Computed values

amorphous In-Ga oxide (In:Ga = 2:1), In atom (bonded to 6 O; 3.79 Å from the defect) at interstitial H (charge -1; as a hydroxyl; nearest metals In at 2.5 Å, Ga at 2.7 Å, In at 2.8 Å, In at 2.8 Å and Ga at 2.9 Å); LAK on r²SCAN geometries (remark: such values missed their lab check, which had only other elements; a learned potential made the glass; it may ionize in a larger cell; metals trap two of the electrons, and in HSE06 such forms are almost never as stable as charge +1; includes a lasting rearrangement of the glass); C_Q (e²qQ/h) of ¹¹⁵In: 168 MHz
indium zinc oxide (amorphous, 2 In per 1 Zn), In atom (bonded to 6 O; 2.44 Å from the defect) at interstitial H (charge -1; as a hydroxyl; nearest metals In at 2.4 Å, In at 2.5 Å, In at 2.6 Å, Zn at 2.6 Å and In at 2.9 Å); LAK on r²SCAN geometries (remark: such values missed their lab check, which had only other elements; a learned potential made the glass; the structure isn't a minimum in HSE06; it may ionize in a larger cell; metals trap two of the electrons, and in HSE06 such forms are almost never as stable as charge +1; includes a lasting rearrangement of the glass); C_Q (e²qQ/h) of ¹¹⁵In: -88 MHz
amorphous In-Zn oxide (In:Zn = 5:1), In atom (bonded to 6 O and 1 H; to 6 O without the defect; 2.06 Å from the defect) at an O vacancy holding one H (charge +1; as H on metal; the missing O was bonded to 3 In and 1 Zn; nearest metals In at 1.8 Å, In at 2.0 Å, Zn at 2.2 Å, In at 2.4 Å and In at 3.4 Å); HSE06 on r²SCAN geometries (remark: such values missed their lab check, which had only other elements; a learned potential made the glass; includes a lasting rearrangement of the glass; the sign means little, as η is near 1); C_Q (e²qQ/h) of ¹¹⁵In: -237 MHz
amorphous mixed oxide of indium, gallium and zinc in the atomic proportions 5:1:3, In atom (bonded to 5 O at 2.04 to 2.36 Å), sample 6, generated by quenching, no defect introduced; r2SCAN (remark: such values missed their lab check, which had only other elements; a learned potential made the glass); C_Q (e²qQ/h) of ¹¹⁵In: -174 MHz; ηQ: 0.87
amorphous mixed oxide of indium, gallium and zinc in the atomic proportions 2:1:3, In atom (bonded to 5 O; 3.67 Å from the defect) at interstitial H (charge -1; as H on metal; nearest metals In at 1.8 Å, Ga at 1.9 Å, Zn at 2.5 Å, Zn at 3.2 Å and In at 3.3 Å); LAK on r²SCAN geometries (remark: such values missed their lab check, which had only other elements; a learned potential made the glass; usually not the lowest form at this charge; includes a lasting rearrangement of the glass); C_Q (e²qQ/h) of ¹¹⁵In: -115 MHz
amorphous In-Ga-Zn oxide (In:Ga:Zn = 2:1:2), In atom (bonded to 5 O; 3.28 Å from the defect) at an O vacancy (charge +2; the missing O was bonded to 2 In, 1 Ga and 1 Zn; nearest metals Ga at 1.6 Å, Zn at 1.9 Å, In at 2.5 Å, In at 2.7 Å and In at 3.3 Å); LAK on r²SCAN geometries (remark: such values missed their lab check, which had only other elements; a learned potential made the glass; includes a lasting rearrangement of the glass); C_Q (e²qQ/h) of ¹¹⁵In: 106 MHz
amorphous mixed oxide of indium, gallium and zinc in the atomic proportions 1:2:1, In atom (bonded to 4 O; to 5 O without the defect; 2.87 Å from the defect) at an O vacancy (charge 0; the missing O was bonded to 1 In, 1 Ga and 1 Zn; nearest metals Ga at 1.7 Å, Zn at 1.7 Å, In at 2.9 Å, Ga at 3.1 Å and Ga at 3.2 Å); LAK on r²SCAN geometries (remark: such values missed their lab check, which had only other elements; a learned potential made the glass; includes a lasting rearrangement of the glass; the sign means little, as η is near 1); C_Q (e²qQ/h) of ¹¹⁵In: 173 MHz
amorphous mixed oxide of indium, gallium and zinc in the atomic proportions 3:1:1, In atom (bonded to 4 O; to 5 O without the defect; 2.50 Å from the defect) at an O vacancy (charge +2; the missing O was bonded to 4 In; nearest metals In at 2.2 Å, In at 2.5 Å, In at 2.6 Å, In at 2.7 Å and In at 3.1 Å); LAK on r²SCAN geometries (remark: such values missed their lab check, which had only other elements; a learned potential made the glass); C_Q (e²qQ/h) of ¹¹⁵In: 306 MHz
indium gallium oxide (amorphous, 1 In per 1 Ga), In atom (neighbours O at 2.04, 2.14, 2.17 and 2.51 Å; H at 1.73 Å; nearest metal Ga at 3.22 Å; 1.73 Å from the defect) at an O vacancy holding two H (charge 0; as two H on metals; the missing O was bonded to 2 In and 1 Ga; nearest metals Ga at 1.7 Å, In at 2.2 Å, In at 2.2 Å, In at 3.6 Å and Ga at 3.7 Å); HSE06 on r²SCAN geometries (remark: such values missed their lab check, which had only other elements; a learned potential made the glass); C_Q (e²qQ/h) of ¹¹⁵In: -461 MHz; ηQ: 0.23
amorphous mixed oxide of indium, gallium and zinc in the atomic proportions 2:3:1, In atom (bonded to 5 O at 1.98 to 2.47 Å), sample 6, generated by quenching, no defect introduced; r2SCAN (remark: such values missed their lab check, which had only other elements; a learned potential made the glass); C_Q (e²qQ/h) of ¹¹⁵In: -403 MHz; ηQ: 0.43
amorphous In-Zn oxide (In:Zn = 1:5), In atom (bonded to 5 O; 3.04 Å from the defect) at interstitial H (charge -1; as a hydroxyl; nearest metals Zn at 2.4 Å, Zn at 2.4 Å, Zn at 2.7 Å, Zn at 2.7 Å and Zn at 3.0 Å); LAK on r²SCAN geometries (remark: such values missed their lab check, which had only other elements; a learned potential made the glass; it may ionize in a larger cell; metals trap two of the electrons, and in HSE06 such forms are almost never as stable as charge +1; includes a lasting rearrangement of the glass); C_Q (e²qQ/h) of ¹¹⁵In: -173 MHz
indium zinc oxide (amorphous, 1 In per 2 Zn), In atom (bonded to 6 O at 2.11 to 2.34 Å), sample 3, generated by quenching, no defect introduced; HSE06 on r²SCAN geometries (remark: such values missed their lab check, which had only other elements; a learned potential made the glass; the sign means little, as η is near 1); C_Q (e²qQ/h) of ¹¹⁵In: 173 MHz
indium gallium oxide (amorphous, 1 In per 5 Ga), In atom (bonded to 5 O; 2.48 Å from the defect) at interstitial H (charge -1; as H on metal; nearest metals Ga at 1.5 Å, In at 2.5 Å, Ga at 2.8 Å, Ga at 2.9 Å and Ga at 3.2 Å); LAK on r²SCAN geometries (remark: such values missed their lab check, which had only other elements; a learned potential made the glass; usually not the lowest form at this charge); C_Q (e²qQ/h) of ¹¹⁵In: 125 MHz
amorphous InGaZnO4 cooled from the melt at 270 K/ps, In atom (bonded to 5 O; 3.77 Å from the defect) at an O vacancy with one H 2.3 Å away (charge -1; as H on metal; the missing O was bonded to 2 In and 2 Zn; the metals nearest to the vacant site are Zn at 1.6 Å, In at 1.8 Å, Zn at 1.9 Å, In at 2.3 Å and Ga at 3.4 Å); LAK on r²SCAN geometries (remark: such values missed their lab check, which had only other elements; a learned potential made the glass; it may ionize in a larger cell; metals trap two of the electrons, and in HSE06 such forms are almost never as stable as charge +1; the sign means little, as η is near 1); C_Q (e²qQ/h) of ¹¹⁵In: -262 MHz
indium gallium oxide (amorphous, 1 In per 2 Ga), In atom (bonded to 5 O; 3.91 Å from the defect) at an O vacancy holding one H (charge +1; as H on metal; the missing O was bonded to 1 In and 2 Ga; nearest metals Ga at 1.7 Å, In at 2.0 Å, Ga at 2.6 Å, Ga at 3.3 Å and In at 3.4 Å); LAK on r²SCAN geometries (remark: such values missed their lab check, which had only other elements; a learned potential made the glass); C_Q (e²qQ/h) of ¹¹⁵In: -111 MHz
amorphous In-Ga-Zn oxide (In:Ga:Zn = 3:2:1), In atom (bonded to 6 O; 3.33 Å from the defect) at an O vacancy holding one H (charge -1; as H on metal; the missing O was bonded to 2 In and 2 Ga; nearest metals Ga at 1.6 Å, Ga at 1.7 Å, In at 2.5 Å, In at 2.9 Å and In at 3.5 Å); HSE06 on r²SCAN geometries (remark: such values missed their lab check, which had only other elements; a learned potential made the glass; metals trap two of the electrons, and in HSE06 such forms are almost never as stable as charge +1; includes a lasting rearrangement of the glass); C_Q (e²qQ/h) of ¹¹⁵In: 176 MHz
amorphous mixed oxide of indium, gallium and zinc in the atomic proportions 2:1:1, In atom (bonded to 5 O; 3.78 Å from the defect) at an O vacancy with one H 3.1 Å away (charge -1; as H on metal; the missing O was bonded to 1 Ga and 2 Zn; the metals nearest to the vacant site are Zn at 1.6 Å, Ga at 1.6 Å, Zn at 2.2 Å, Zn at 2.6 Å and In at 3.3 Å); LAK on r²SCAN geometries (remark: such values missed their lab check, which had only other elements; a learned potential made the glass; the structure isn't a minimum in HSE06; it may ionize in a larger cell; metals trap two of the electrons, and in HSE06 such forms are almost never as stable as charge +1); C_Q (e²qQ/h) of ¹¹⁵In: 234 MHz
amorphous In-Ga-Zn oxide (In:Ga:Zn = 4:1:1), In atom (bonded to 4 O and 1 H; to 5 O without the defect; 2.12 Å from the defect) at an O vacancy holding one H (charge +1; as H on metal; the missing O was bonded to 3 In; nearest metals In at 2.1 Å, In at 2.2 Å, In at 2.2 Å, In at 3.0 Å and In at 3.5 Å); HSE06 on r²SCAN geometries (remark: such values missed their lab check, which had only other elements; a learned potential made the glass); C_Q (e²qQ/h) of ¹¹⁵In: 418 MHz
amorphous In-Ga-Zn oxide (In:Ga:Zn = 5:1:6), In atom (bonded to 5 O at 2.07 to 2.24 Å), defect-free, quenched sample 6; r2SCAN (remark: such values missed their lab check, which had only other elements; a learned potential made the glass); C_Q (e²qQ/h) of ¹¹⁵In: -151 MHz; ηQ: 0.64
amorphous mixed oxide of indium, gallium and zinc in the atomic proportions 10:1:1, In atom (with a share of the trapped electrons; neighbours O at 2.20, 2.29, 2.30, 2.37 and 2.38 Å; nearest metal Ga at 2.80 Å; 2.0 Å from the defect) at an O vacancy with one H 3.3 Å away (charge -1; as H on metal; the missing O was bonded to 2 Ga and 1 Zn; the metals nearest to the vacant site are Ga at 1.6 Å, In at 2.0 Å, Ga at 2.2 Å, Zn at 3.3 Å and In at 3.7 Å); LAK on r²SCAN geometries (remark: such values missed their lab check, which had only other elements; a learned potential made the glass; it may ionize in a larger cell; metals trap two of the electrons, and in HSE06 such forms are almost never as stable as charge +1; includes a lasting rearrangement of the glass); C_Q (e²qQ/h) of ¹¹⁵In: -153 MHz; ηQ: 0.68
indium zinc oxide (amorphous, 1 In per 1 Zn), In atom (bonded to 5 O; 2.11 Å from the defect) at an O vacancy holding one H (charge -1; as H on metal; the missing O was bonded to 1 In and 2 Zn; nearest metals Zn at 1.7 Å, Zn at 1.9 Å, In at 2.1 Å, Zn at 3.3 Å and Zn at 3.5 Å); LAK on r²SCAN geometries (remark: such values missed their lab check, which had only other elements; a learned potential made the glass; it may ionize in a larger cell; metals trap two of the electrons, and in HSE06 such forms are almost never as stable as charge +1; the sign means little, as η is near 1); C_Q (e²qQ/h) of ¹¹⁵In: 248 MHz
amorphous mixed oxide of indium, gallium and zinc in the atomic proportions 1:1:4, In atom (bonded to 4 O and 1 H; to 5 O without the defect; 1.92 Å from the defect) at an O vacancy holding two H (charge +2; as one H on metal and a hydroxyl; the missing O was bonded to 2 In and 2 Zn; nearest metals In at 1.9 Å, Zn at 2.1 Å, Zn at 2.2 Å, Ga at 3.1 Å and In at 3.2 Å); LAK on r²SCAN geometries (remark: such values missed their lab check, which had only other elements; a learned potential made the glass; the sign means little, as η is near 1); C_Q (e²qQ/h) of ¹¹⁵In: 184 MHz
amorphous In-Ga-Zn oxide (In:Ga:Zn = 1:3:6), In atom (bonded to 5 O at 2.12 to 2.23 Å), defect-free, quenched sample 6; r2SCAN (remark: such values missed their lab check, which had only other elements; a learned potential made the glass); C_Q (e²qQ/h) of ¹¹⁵In: 190 MHz; ηQ: 0.28
indium gallium oxide (amorphous, 3 In per 1 Ga), In atom (bonded to 6 O and 1 H; to 6 O without the defect; 1.93 Å from the defect) at interstitial H (charge -1; as H on metal; nearest metals In at 1.8 Å, In at 1.9 Å, In at 2.9 Å, In at 3.2 Å and In at 3.3 Å); HSE06 on r²SCAN geometries (remark: such values missed their lab check, which had only other elements; a learned potential made the glass; usually not the lowest form at this charge); C_Q (e²qQ/h) of ¹¹⁵In: 64 MHz